DFT results

1. reaction Rh(acac)(CO)2* → Rh(acac)(CO)* + CO* on Rh(111) precovered with 6.4 CH3 per nm², 1.57 nm² cell, acac: acetylacetonate: r²SCAN+rVV10//rev-vdW-DF2 (remark: the same calculation in rev-vdW-DF2 missed its lab check on clean surfaces' barriers; any barrier to entering the layer is left out; the slab's lower magnetic state isn't used) energy of the transition state relative to the gas-phase reactant -2.70 eV
2. reaction HCOOH* → HCO* + OH* on Ir(111) precovered with 1.9 (Cp) per nm², 1.61 nm² cell: r²SCAN+rVV10//rev-vdW-DF2 (remark: the same calculation in rev-vdW-DF2 missed its lab check on clean surfaces' barriers; the layer has a lower arrangement that the search missed; any barrier to entering the layer is left out) energy of the transition state relative to the gas-phase reactant -0.59 eV
3. MoO2Cl2* → MoOCl2* + O* on Mo(321) precovered with 7.2 CO/nm², 1.11 nm² cell: rev-vdW-DF2 (remark: this method missed its lab check on clean surfaces' barriers; the layer rearranges into a higher form than its reference, and a lower one may exist) energy of the transition state relative to the gas-phase reactant -3.96 eV, energy of the transition state less that on the clean surface, both relative to the gas 1.93 eV
4. reaction Ru(Me-amd)2(CO)2* → Ru(Me-amd)2(CO)* + CO* on Ru(0001) precovered with 5.7 CO per nm², 1.59 nm² cell, Me-amd: N,N'-dimethylacetamidinate: RPBE//rev-vdW-DF2 energy of the transition state relative to the gas-phase reactant 1.64 eV
5. Mo(C6H6)2* → Mo(C6H6)* + C6H6* on silicon-terminated tetragonal MoSi2(112) with 19.4 preadsorbed Mo/nm², 1.65 nm² cell: RPBE//rev-vdW-DF2 (remark: the barrier may be far too high, as the path may not begin at the reactant's lowest pose; the surface itself rearranges; only an estimate, as no saddle converged) energy of the transition state relative to the gas-phase reactant -1.79 eV